First-principles data

crystal  symmetry  system  experiment  method  remark  calculated band gap [eV]
tetragonal double perovskite Sr2CdWO6  I4/m  pressure: 6 GPa  -  DD-PBE0  -  5.19
LiAgZnGeTe4  I-4  -  -  PBEsol+U  doubtful: the gap is so narrow that the bands may be crossed or inverted  0.12
BaSr2Pb3S6  C2/m  -  -  HSE06  -  2.48
AlInWO6  P312  -  -  HSE06  -  3.68
W2MoCr  Fm-3m  -  -  MVS  -  0.00
cubic BaZrO3  -  uniaxial [001] strain of -1%  unstrained BaZrO3 (cubic perovskite, Pm-3m): band gap = 5.3 eV  QSGW  -  5.59
Hf2Sn  I4/mmm  -  -  LDA  -  0.00
Pt3Al  Pm-3m  -  -  MS2  -  0.00
Ca2Zn3O5  R3m  -  -  PBE0  -  3.60
Zr2S  P63/mmc  uniaxial [0001] strain of +0.75%  -  r2SCAN+SOC  -  0.00
BaBi  P-62m  -  -  PBEsol  -  0.00
ZrHgTe2  R-3m  -  -  HSE06  -  0.00
NbAgCoNi3  R3m  -  -  r2SCAN  -  0.00
tetragonal PbTiO3  P4mm  +2% biaxial strain in the (110) plane  -  evGW0@r2SCAN  -  3.60
Ir2CuAl6  P-3m1  -  -  r2SCAN+SOC  -  0.00
AlB2PAs2  Imm2  -  -  Hartree-Fock  -  6.93